Within SevenNet-0 (machine-learned potential), trigonal ScLuO3 (space group P3m1) is found to have a formation energy of -3.5 eV/atom.
Within MACE-MPA-0 (machine-learned potential), tetragonal Cs2AgSbI6 (space group P4/mmm) is found to have an elastic stiffness coefficient c44 of 5.42 GPa, a Poisson's ratio (Voigt–Reuss–Hill average) of 0.289, an aggregate compressional wave velocity VP of 2.323 km/s, a transverse sound velocity vt of the polycrystalline aggregate of 1.265 km/s and an elastic-constant Debye temperature TD of 117.4 K.
Within SevenNet-0 (machine-learned potential), MgZn5Sb4 (space group P-42m) is found to have an average volume per atom of 26 A^3/atom.
Within PBEsol, CdSnO2 (space group P4/nmm) is found to have an average volume per atom of 19 A^3/atom.
Within SevenNet-l3i5 (machine-learned potential), orthorhombic Na6Cl5Br (space group Cmmm) is found to have an average volume per atom of 24 A^3/atom.
Within PBE+U, monoclinic RbKCoF5 (space group C2/m) is found to have a net magnetic moment μ of 0.0 μB per atom.
monoclinic ordered HfSe0.75S1.25 (space group Cm) was studied in PBE+D3(BJ), where its average volume per atom equals 23 A^3/atom.
A sheet of GeSb2STe3 was studied in LDA (remark: doubtful), where its IP equals 5.3 eV.
rock salt NbC was studied in MACE-MPA-0 (machine-learned potential), where its bulk modulus equals 335 GPa. When it is measured, the bulk modulus is 307 GPa (initial value from lattice parameter compression, shock-based marker pressure scale, high-pressure X-ray diffraction).
Within PBE, cubic Ta3Ni2Si (space group Fd-3m) (at 2.5 GPa) (remark: doubtful: the average over energy may be far from the value at the Fermi level itself, and can even change the other way) is found to have a DOS near EF (about ±0.4 eV) of 0.833 states/eV per atom.
Within LAK, CdV2O6 (space group C2/m) is found to have a mh* (harmonic average over directions) of 2.641 m_e.
Cs2ClBr (space group P4mm) (-1.5% biaxial strain in the (001) plane) was studied in PBE (remark: doubtful), where its mh* (harmonic average over directions) equals 1.801 m_e.
tetragonal Sn2GeSiO8 (space group I-4) (+1.5% biaxial strain in the (100) plane) was studied in PET-OMat-S (machine-learned potential), where its average volume per atom equals 11 A^3/atom.
Within PBE, MnPd2Sb (space group Fm-3m) (on the lattice of MnCo2Sb) is found to have a DOS near EF (about ±0.2 eV) of 0.431 states/eV per atom, an average vF of 5.795 10⁵ m/s, a spin polarization near the Fermi level of -14.68 %, a largest single-site spin moment (m_max) of 3.559 μB, a ħω_p (directional average) of 6.126 eV and a ρ0λ averaged over transport directions of 10.05 10⁻¹⁶ Ω m².
Within PET-OMat-S+D3(BJ) (machine-learned potential), CdZnO2 (space group Cm) (-3% biaxial strain in the (001) plane) is found to have a strain energy of 9.467 meV per atom and a mean in-plane stress σ∥ (positive = tensile) of -3.634 GPa.
Sc2InN3 (space group C2/m) (-0.8% biaxial strain in the (001) plane) was studied in SevenNet-0 (machine-learned potential), where its average volume per atom equals 12 A^3/atom.